Simulation summary

r²SCAN predicts that a Si-for-La substitution complexed with a N-for-O substitution in hexagonal La<sub>2</sub>O<sub>3</sub> (#164) (charge +3, at a 4-fold site of O, C1 symmetry, atom: the defect's Si, with 3 O and 1 N as neighbours) has an on-site IFC along the stiffest principal axis (rest of the lattice fixed) of 49.0 eV/Å², a self-force constant along the middle principal axis with the rest of the lattice frozen of 37.5 eV/Å² and an on-site IFC (softest axis, other atoms fixed) of 33.1 eV/Å². PBEsol on HSE06 geometries gives a Ca-for-Ga substitution complexed with a Ca-for-Ga substitution in wurtzite GaN (charge -1, spin 1/2, about Cs symmetry, nucleus: Ca with 4 N at 2.20 to 2.24 Å, part of the defect, 2.24 Å from the atom with the most spin) (remark: the isotropic part lacks core polarization) an isotropic hyperfine coupling constant a<sub>iso</sub> of ⁴³Ca of 2.71 MHz and an anisotropic ⁴³Ca hyperfine constant b (A∥ = a + 2b) of -5.43 MHz. PBEsol predicts that the Si solute atom at the (111) surface of Al (#225) ((332) vicinal, no reconstruction, step B (close-packed, triangular microfacet), 13.1 Å terraces, 1 Si/8.5 Å of step, vs. first-layer Si_Al at mid-terrace) (remark: not checked against measurements; sensitive to the k-mesh) has an E<sub>site</sub> (solute replacing Al at the step edge) of -0.07 eV, a substitutional site energy at a surface-layer Al position at the step bottom of 0.09 eV, a site energy of the solute adsorbed at the step, with a bulk reservoir for the extra aluminum atom of -0.25 eV and a site energy of the solute adsorbed on the terrace, with a bulk reservoir for the extra aluminum atom of 0.47 eV. r2SCAN+rVV10//rev-vdW-DF2 predicts that solid Cu(C5H2F7N2)2 (C5H2F7N2 has SMILES N=C(C(F)=C([NH-])C(F)(F)F)C(F)(F)F) (crystal of discrete molecules packed in P42/n, 4 f.u. in the primitive cell) (remark: the same calculation in rev-vdW-DF2 missed its lab check on differences between like compounds) has an E<sub>sub</sub> (no ZPE or thermal corrections) of 140.9 kJ/mol and a molar enthalpy of sublimation at T = 298 K of 136.3 kJ/mol. HSE06 predicts that a Na-for-Mg substitution complexed with a B-for-Mg substitution in MgO (#225) (charge -1, spin 1/2, about Cs symmetry, nucleus: O with 1 B at 1.52 Å, 4 Mg at 2.08 to 2.44 Å and 1 Na at 2.19 Å, 1.52 Å from the atom with the most spin, mean of 2 alike) has a PAW-sphere p spin population of the atom of 0.019 electrons. rev-vdW-DF2 predicts that NbF<sub>5</sub>* on Si-terminated NbSi<sub>2</sub>(10-12) precovered by CH<sub>3</sub>* at 6.5 nm⁻² (A = 1.53 nm²) (remark: the surface itself rearranges; an adsorbed state may be short-lived; may include a further rebuilding of the surface) has a q<sub>ads</sub> (Bader) of -0.28 e, a work function change upon adsorption, ΔΦ of 0.49 eV and a highest adsorbate normal-mode frequency (harmonic approximation) of 694 1/cm. r2SCAN+rVV10 predicts that a single Ni adatom at an A step (with a square microfacet) of Os(0001) (remark: this method missed its lab check on barriers; the program warned about an electronic state) has an upper-terrace surface diffusion activation energy, hop mechanism of 0.416 eV and an ES barrier for descent by hopping, E<sub>saddle</sub>(step) − E<sub>saddle</sub>(terrace) of 0.095 eV. PBEsol on HSE06 geometries gives Pt on Al's site in alpha-Al2O3 (R-3c) (charge 0, spin 1/2, about C1 symmetry, nucleus: Pt with 6 O at 2.00 to 2.19 Å, part of the defect and with the most spin) (remark: transition-metal guests' couplings missed their lab check; much of the isotropic part may be the PAW potential's error; the orbital term is left out, and may be large) a ¹⁹⁵Pt isotropic hyperfine constant of -367 MHz. harmonic transition-state theory on optB88-vdW//rev-vdW-DF2 gives the elementary step *SiH<sub>3</sub>Cl → *SiH<sub>2</sub>Cl + *H on Si-terminated C54-TiSi<sub>2</sub>(111) in the presence of 3.7 preadsorbed N(CH<sub>3</sub>)<sub>2</sub> per nm² (A = 1.36 nm²) (remark: the same calculation in rev-vdW-DF2 missed its lab check on clean surfaces' barriers; an adsorbed state may be short-lived; it may split as it lands; no saddle, as the path falls straight to the products) a 200 °C forward rate constant, log10(k/s⁻¹) of 8.6, a 300 °C forward rate constant, log10(k/s⁻¹) of 8.9 and a 400 °C forward rate constant, log10(k/s⁻¹) of 9.1. rev-vdW-DF2//r2SCAN+rVV10 predicts that the reaction Ni* + 2 HCl(g) + CO(g) → Ni vacancy holding 2 H + NiCl2(CO)(g) at a top Ni atom (originally bonded to 5 O) on adsorbate-free NiO(100) (cell area 1.38 nm²) (remark: not checked against measurements; another spin state is close in energy) has an energy change of the overall reaction per etched atom of -0.68 eV. PBEsol predicts that a single V adatom on Rh(111) has a closest Rh separation at the diffusion saddle point (lowest-barrier hop) of 2.13 Å, an elevation above the unadsorbed surface's outermost atom at the activated state of the easiest hop of 1.58 Å, a net atomic charge from Bader analysis at the saddle of the easiest hop of 0.92 e and an abs(m<sub>s</sub>) of the adatom from Hirshfeld partitioning, saddle point of the lowest-barrier hop of 0.00 μB. ωB97M-V//ωB97X-D3(BJ) predicts that the metathesis reaction Al(C<sub>2</sub>H<sub>5</sub>)Cl<sub>2</sub> + Zn(C<sub>2</sub>H<sub>5</sub>)<sub>2</sub> → Al(C<sub>2</sub>H<sub>5</sub>)<sub>2</sub>Cl + Zn(C<sub>2</sub>H<sub>5</sub>)Cl in the gas phase (remark: not checked against measurements) has an enthalpy of reaction at 298 K of -5.9 kJ/mol, a reaction Gibbs free energy (T = 100 °C, p = 1 bar) of -1.9 kJ/mol, a reaction Gibbs free energy (T = 200 °C, p = 1 bar) of -0.8 kJ/mol, a reaction Gibbs free energy (T = 300 °C, p = 1 bar) of 0.4 kJ/mol and a reaction Gibbs free energy (T = 400 °C, p = 1 bar) of 1.5 kJ/mol. HISS gives an O dangling bond (backed by three Hf) with Cl in place of the O near the interface of amorphous HfO2 on monolayer MoS2 (1.5 Å deep in a-HfO<sub>2</sub>, measured from interface 2) (remark: one site in one model; shallow levels aren't counted) a charge state stable throughout the bandgap of single-layer MoS<sub>2</sub> of 0.00 e. r²SCAN gives an In atom (bonded to 5 O and 1 H; to 6 O without the defect; 2.31 Å from the defect) at an O vacancy holding one H (charge +1; as H on metal; the missing O was bonded to 3 In and 1 Zn; nearest metals In at 2.0 Å, Zn at 2.3 Å, In at 2.4 Å, In at 2.5 Å and Zn at 2.8 Å) in amorphous In-Ga-Zn oxide (In:Ga:Zn = 2:1:3) (remark: not checked against measurements; a learned potential made the glass; without the cell's charged background, about 0.2 eV higher per unit of positive charge; with the core hole its sign may differ) an In 1s BE shift (initial state only) vs. mean In BE of the defect-free film of -0.18 eV and a ΔE<sub>B</sub>(In 1s, initial state) with respect to the same site in the defect-free cell of 0.23 eV. transition-state theory on HSE06-D3(BJ)//r2SCAN+rVV10 with a ωB97M-V cluster correction gives the etch step (*N)2(*NH)Si(CH3) + HCl(g) → (*N)2(*NH)SiCl + CH4(g) (HCl replacing CH3) on β-Si3N4(0001) with 6.0 NH2 and 6.0 NH per nm² (1.50 nm² cell) (remark: r2SCAN+rVV10 missed its lab check on barriers; a higher saddle may lie on the way; the saddle may be that of another motion; this method's largest rise lies between other states) a log10 of the rate of passage through the TS in s⁻¹ per free site from the gas-phase reactant at 1 Torr and 250 °C of -7.2 and a log10 of the rate of passage through the TS in s⁻¹ per free site from the gas-phase reactant at 1 Torr and 600 °C of -2.7. r2SCAN-D4/SMD//B3LYP-D4 predicts that HF-induced cleavage of the Si-C bond of Si(OH)<sub>3</sub>-C<sub>6</sub>H<sub>5</sub> in water (cluster model of an as-deposited or plasma-treated low-k film) (reactants plus 3 explicit H2O, etchant conc. 1 M, direct non-adduct route) (remark: this method missed its lab check) has a relative Gibbs energy of the pre-reactive complex (25 °C, separated reactants as zero) of 5.5 kJ/mol, a G(TS1) − G(separated reactants) for H transfer at 25 °C of 101.7 kJ/mol, a G(intermediate) − G(separated reactants) with the bond still intact at 25 °C of 84.6 kJ/mol, a Gibbs energy of the second transition state relative to the separated reactants (Si-F forms and Si-C breaks, 25 °C) of 109.0 kJ/mol and a product-complex free energy at 25 °C, referenced to the free reactants of -103.2 kJ/mol. rev-vdW-DF2 gives adsorbed Si<sub>3</sub>H<sub>8</sub> on Si-terminated Mo<sub>3</sub>Si(110) carrying 14.8 pre-adsorbed F per nm² (A = 1.35 nm²) (remark: this method missed its lab check on clean surfaces; the surface itself rearranges; the layer rearranges into a lower form than its reference; it may split as it lands; may include a further rebuilding of the surface; it binds differently on the clean surface) an adsorption energy difference from the bare surface (positive if weaker) of 1.77 eV. optB88-vdW//rev-vdW-DF2 gives the elementary step Ir(CH<sub>2</sub>CHCH<sub>2</sub>)(CO)<sub>3</sub>* → Ir(CH<sub>2</sub>CHCH<sub>2</sub>)(CO)<sub>2</sub>* + CO* on Ir(111) in the presence of 5.6 preadsorbed CO per nm² (A = 1.61 nm²) (remark: the same calculation in rev-vdW-DF2 missed its lab check on clean surfaces' barriers; the barrier may be far too high, as the path may not begin at the reactant's lowest pose; the clean surface's value is doubtful; it binds differently on the clean surface) a ΔE<sub>TS</sub> relative to the clean surface (gas-phase reference for both) of 1.47 eV. DLPNO-CCSD(T)/CBS//B3LYP-D4 plus ωB97M-V/SMD solvation gives the aqueous reaction with reactants HF and SiF<sub>3</sub>(SiH<sub>2</sub>OH) and products SiF<sub>4</sub> and SiH<sub>3</sub>(OH) (in pure water, 1 M undissociated molecules, continuum solvation only) (remark: checked against only a few measurements; the continuum hydrates HF too weakly) a ΔG<sub>rxn</sub> at 25 °C of -144.5 kJ/mol. r2SCAN on HSE06 geometries predicts that an Y-for-Al substitution complexed with a Si-for-Al substitution in wurtzite AlN (#186) (charge 0, spin 1/2, about C1 symmetry, nucleus: Al with 4 N at 1.86 to 1.96 Å, 2.97 Å from the atom with the most spin) (remark: the isotropic part lacks core polarization) has an isotropic hyperfine parameter a for ²⁷Al of 8.75 MHz and a b(²⁷Al) = (A<sub>∥</sub> − A<sub>iso</sub>)/2 of 6.88 MHz. ωB97M-V//ωB97X-D3(BJ) gives the gas-phase protolysis MoH(CH3O)Cp2 + CH3OH → Mo(CH3O)2Cp2 + H2 (remark: this method missed its lab check on transition metals' reaction enthalpies) an enthalpy of reaction at 298 K of 19.4 kJ/mol, a reaction Gibbs free energy (T = 100 °C, p = 1 bar) of 39.9 kJ/mol, a reaction Gibbs free energy (T = 200 °C, p = 1 bar) of 45.0 kJ/mol, a reaction Gibbs free energy (T = 300 °C, p = 1 bar) of 49.7 kJ/mol and a reaction Gibbs free energy (T = 400 °C, p = 1 bar) of 54.1 kJ/mol. r2SCAN+rVV10//rev-vdW-DF2 gives the reaction Ti(N(CH3)2)2Cl2* → Ti(N(CH3)2)2Cl* + Cl* on Al-terminated γ-TiAl(110) precovered with 5.8 C2H5 per nm² (A = 1.37 nm²) (remark: the same calculation in rev-vdW-DF2 missed its lab check on clean surfaces' barriers; the barrier may be too high, as the path starts above the reactants' lowest state; the surface itself rearranges; the energy of spin polarization is rev-vdW-DF2's; the program warned about an electronic state; the layer rearranges into a higher form than its reference, and a lower one may exist; may include a further rebuilding of the surface; the slab's lower magnetic state isn't used) a transition-state energy relative to the gas-phase reactant of 0.46 eV. harmonic transition-state theory on optB88-vdW//rev-vdW-DF2 predicts that the decomposition of chemisorbed or physisorbed CH<sub>2</sub>N to surface-bound CH<sub>2</sub> and N on Co/Si-terminated CoSi<sub>2</sub>(110) (remark: the same calculation in rev-vdW-DF2 missed its lab check on barriers) has a 200 °C forward rate constant, log10(k/s⁻¹) of -0.6, a 300 °C forward rate constant, log10(k/s⁻¹) of 1.7, a 400 °C forward rate constant, log10(k/s⁻¹) of 3.3 and a log₁₀(k_−1/s⁻¹), reverse step, per site with θ = 1 for each reacting adsorbate, T = 300 °C of -0.7. harmonic transition-state theory on r2SCAN+rVV10//rev-vdW-DF2 predicts that Al(N(CH<sub>3</sub>)<sub>2</sub>)2(EtCp)* → Al(N(CH<sub>3</sub>)<sub>2</sub>)2* + EtCp* on Al/Ru-terminated RuAl(110) (remark: the same calculation in rev-vdW-DF2 missed its lab check on barriers; an adsorbate's ring lies on the surface, and has nearly left its metal; the slab's lower magnetic state isn't used) has a 200 °C forward rate constant, log10(k/s⁻¹) of 6.7, a 300 °C forward rate constant, log10(k/s⁻¹) of 8.0 and a 400 °C forward rate constant, log10(k/s⁻¹) of 8.9. DLPNO-CCSD(T)/CBS//B3LYP-D4 plus ωB97M-V/SMD solvation gives silicon–silicon bond cleavage of SiH<sub>3</sub>–SiH<sub>3</sub> by water in aqueous solution, modelling silicon (neat H₂O, 4 added explicit H₂O, direct route other than the lowest-lying one located, no intermediate adduct) (remark: this method missed its lab check) a largest free energy barrier at 25 °C measured from the reactants or any preceding minimum of 149.4 kJ/mol. HSE06 gives Ga_Si point defect close to the interface of amorphous SiO<sub>2</sub> on amorphous InGaZnO<sub>4</sub> (distance to interface 2 = 0.3 Å, in a-SiO<sub>2</sub>, O coordination number 4) (remark: one site in one model; this method missed its lab check) a vertical charge transition level above the VBM of amorphous InGaZnO<sub>4</sub> (charge 0 → -1) of 2.49 eV, a relaxation energy after the vertical transition from charge 0 to -1 of 1.62 eV and a 1D configuration coordinate offset ΔQ, charge states 0/-1 of 4.9 amu^½ Å. rev-vdW-DF2 gives atomic O on the stepped Ru(10-15) surface (the most weakly bound atom of an adsorbed layer of 14.8 O atoms/nm² (15 per cell), with the others left on the surface, most stable site) a ν<sub>min</sub>(O) (lowest of 3 modes, fixed host) of 483 1/cm, an intermediate frequency among the three frozen-host vibrational modes of the oxygen atom of 498 1/cm and a vibrational wavenumber of O in the frozen host (highest of its three modes) of 524 1/cm. r2SCAN-D4//ωB97X-D3(BJ) predicts that gaseous BH(tBu)2 (name: bis(tert-butyl)borane) (remark: not checked against measurements; more diffuse functions might bind the anion more; the ion is at best metastable) has an adiabatic electron affinity (AEA) of -0.04 eV and a vertical detachment energy of the anion of 0.33 eV. r²SCAN gives N_O point defect close to the interface of amorphous HfO<sub>2</sub> on amorphous InGaZn<sub>4</sub>O<sub>7</sub> (6.7 Å deep in a-InGaZn<sub>4</sub>O<sub>7</sub>, measured from interface 1) (remark: one site in one model; one charge is only metastable; the glass itself may hold the carrier; includes a wider rearrangement of the stack; an unsure charge correction; its depth differs with its charge; the same calculation in HSE06 missed its lab check) a Fermi level above the amorphous InGaZn<sub>4</sub>O<sub>7</sub> VBM at which charge states +4 and +3 have equal formation energy of 1.98 eV. rev-vdW-DF2 gives the reaction Sc(Me-amd)Cp2* → Sc(cyclo[CCHCHCHCH])(Me-amd)(Cp)* + H* on Al/Sc-terminated Al3Sc(111) precovered with 6.9 CH3 per nm² (2.03 nm² cell, Me-amd: N,N'-dimethylacetamidinate) a C-H bond length in the transition state (breaking bond) of 1.70 Å, a ν‡ (magnitude of the imaginary frequency, fixed slab) of 1033 1/cm, a q<sub>Bader</sub>(ads) at the TS of -0.90 e and a zero-point energy correction to the forward activation energy of -0.21 eV. RPBE on r2SCAN geometries predicts that Ca impurity in AlNi (#221) (rich limits from the elemental reference phases or the onset of spontaneous vacancy formation, neglecting secondary compound phases) (remark: the same calculation in r2SCAN missed its lab check) has an activation energy for Al-vacancy-mediated diffusion at equilibrium under Ni-rich conditions, referenced to the most stable site of 2.23 eV and an activation energy for Al-vacancy-mediated diffusion at equilibrium under Al-rich conditions, referenced to the most stable site of 3.27 eV. LAK with a full core hole on r2SCAN geometries gives an O atom (neighbours Ga at 1.86 Å (which has 5 O), Ga at 1.93 Å (5 O), In at 2.44 Å (6 O); 2.87 Å from the defect) at an O vacancy (charge +2; the missing O was bonded to 1 In and 2 Ga; nearest metals Ga at 2.1 Å, Ga at 2.4 Å, Ga at 2.8 Å, In at 3.2 Å and Ga at 3.4 Å) in amorphous indium gallium oxide with an atomic In:Ga ratio of 1:2 (broadened by 1 eV, energy scale aligned to the experimental peak of ZnO) (remark: not checked against measurements; a learned potential made the glass; includes a lasting rearrangement of the glass) a cross section at the 1st of 4 maxima in the O K-edge NEXAFS spectrum of 0.81 Mb, an O K-edge XAS peak cross-section (peak 2 of 4) of 0.84 Mb, an O K-edge XAS peak height (absolute cross section, 3rd of 4 peaks) of 0.66 Mb and an O K-edge absorption cross section at the 4th of 4 peaks of 0.44 Mb.